| crystal | case | method | remark | harmonic wavenumber (intensity-weighted mean) [cm-1] |
|---|---|---|---|---|
| Q³ α-cristobalite SiO2(101) surface (4.9 SiOH nm⁻²) | band of the antisymmetric deformation of CH3 bonded to C (mixed with the scissor of CH2 bonded to C and N; 13 modes per cell) at the reacting site after the step O-H* + Hf(NEt2)4 → O-Hf(NEt2)3* + HNEt2, lateral cell size 1.6 nm² | rev-vdW-DF2 | such values missed their lab check in r2SCAN+rVV10; the product may have lower forms | 1438 |